MoCr₂Mn₂(112) surface (#139) by r2SCAN+rVV10 → specific surface energy 2.68 J m-2
TiGeRuO6 (P21) by r2SCAN → formation enthalpy -2.10 eV per atom